Computed values

compound, symmetry, case, functional, result
Y2Pt4Ga3Si, P-4m2, -, DFT-r2SCAN, average volume per atom 18.0 Å³/atom
Y8BTe4S3, R-3m, -, r2SCAN+rVV10, unscreened free-carrier plasma energy ħω_p 2.45 eV; lowest bare plasma energy over all polarisations 1.58 eV; lowest-energy plasmon 16.64 eV; solar absorptance of an opaque sample 58 %; visible transmittance T_vis at a film thickness of 10 nm 52 %; spectral extent of optical hyperbolicity 0.00 eV
Co2O3F, Cmce, -, DFT-HSE06, calculated direct band gap 1.39 eV
BaSrPd4In2, P-6m2, -, DFT-r2SCAN, real part of the dielectric constant at a wavelength of 633 nm -3.7; Im(ε) at 633 nm 7.9
NbIrSn, F-43m, 193Ir Mössbauer spectrum, DFT-r2SCAN, Ir Mössbauer isomer shift with respect to iridium metal 1.04 mm/s; Ir Mössbauer ΔEQ 0.00 mm/s
TiNb2Rh, P4mm, -, DFT-r2SCAN, imaginary dielectric function ε2 (interband only) at 3 eV 20; imaginary dielectric function ε2 (interband only) at 5 eV 12
Ti3Ga2Al3, Pmmm, -, DFT-r2SCAN, average volume per atom 15.6 Å³/atom
GdInO3, Pnma, -, DFT-r2SCAN, In 5p electron count per atom (filled states) 0.7; centroid of the occupied In 5p PDOS (E_VBM = 0) -2.84 eV; O 2p electron count per atom (filled states) 4.9; centroid of the occupied O 2p PDOS (E_VBM = 0) -1.69 eV